crystal & space group & system & method & result \\
\hline
orthorhombic LaCuSe$_2$ & Pmma & on the lattice of LaCuS2 & GGA-PBEsol & lowest optical-branch frequency at the BZ center (negative for an imaginary mode) -40.78 cm⁻¹ \\
orthorhombic HfTaNbC$_3$ & Imm2 & -1.5% uniaxial strain along [100] & r²SCAN & average volume per atom 11 Å³/atom \\
trigonal RbCu$_3$TeSe & P3m1 & - & GGA-PBEsol & enthalpy of formation -0.3 eV per atom \\
cubic La$_2$Rh & Fm$\bar{3}$m & - & PBEsol+DMFT & maximum dynamically screened moment of a d shell in the paramagnetic state 0.032 μB; max. d-shell μ$_{inst}$ 1.202 μB; QP mass enhancement 1.011 \\
orthorhombic Nb$_4$CN & Cmmm & - & MS1 & DOS within ~0.2 eV of E$_F$ 0.627 states/eV per atom \\
monoclinic K$_2$SrCd$_2$S$_4$ & C2/m & - & r²SCAN & D$_{calc}$ 3.460 g/cm3; mean nearest-neighbour (NN) spacing 2.745 Å; cell parameter a 16.09 Å; b 4.220 Å; unit cell dimension c 7.840 Å; conventional unit cell angle β 110.7 deg \\
monoclinic Mg$_2$Ge$_2$P$_3$As & C2 & - & SevenNet-l3i5+D3(BJ) (machine-learned potential) & incompressibility 69 GPa \\
tetragonal Ba$_2$AgAsO$_6$ & I4/m & - & N12 & directional harmonic mean hole mass ⟨1/m$_h$*⟩⁻¹ 3.019 m₀ \\